Calculated properties

compound & space group & functional & result \\
\hline
triclinic C$_{14}$H$_{14}$Cl$_2$N$_2$O$_4$ & #2 & r²SCAN+rVV10 & energy above hull 246 meV/atom; cohesive energy 4.88 eV/atom; density 1.60 g/cm³ \\
Ni4Al3Si & R3 & r2SCAN meta-GGA & absorption of a small sphere in water (400 to 700 nm) 12 μm²/μm³; absorption of a small sphere in water (700 to 1350 nm) 5.5 μm²/μm³ \\